First-principles data

Q: What does DFT-LDA give for the (10-10) surface of BaV2CoO8 [P-3] (13.4 Å film)?
A: The WF is 6.82 eV.

Q: What does GGA-PBEsol give for the (001) surface of PdNi2Sn4 [C2/m] (15.2 Å film)?
A: The WF is 4.37 eV.

Q: What does r2SCAN+rVV10 give for a two-dimensional structure of niobium iron sulfide (NbFeS$_5$) [No. 11] (1L)?
A: The WF is 4.85 eV.

Q: What does HSE give for a (110) film of ScZrPtPd (about 9 Å thick, with Ni for the outermost Pd)?
A: The WF is 3.53 eV.